| Crystal | System | Method | Remark | Sensitivity of the defect formation energy to biaxial tensile strain in the (001) plane, charge state -1, electron chemical potential at the VBM [meV/%] | Strain sensitivity of the defect formation energy under [100] uniaxial tensile stress, signed minimum over orientations (q = -1, Fermi level at VBM) [meV/%] | Strain coefficient of the formation energy (tension positive) for uniaxial loading along [100] with free lateral relaxation, most positive over orientations, charge -1, Fermi level at E_V [meV/%] |
|---|---|---|---|---|---|---|
| alpha-quartz germanium oxide | Mg-for-Ge substitution (Mg_{Ge}), ground-state structure at each charge state q | DD-r2SCAN | the supercell may bias an open shell's anisotropy; not checked against measurements | -45 | -32 | 12 |